Q: What does DFT-HSE06 give for an O vacancy with 2 neighbouring Y substituted for 2 Hf, in the near-interface region of the monoclinic HfO2(001)/amorphous SiO2 stack (at a depth of 0.7 Å in monoclinic HfO2 from interface 1) (remark: one site in one model; this method missed its lab check)?
A: The Fermi level above the monoclinic HfO2 VBM at which charge states 0 and -1 have equal formation energy is 5.15 eV.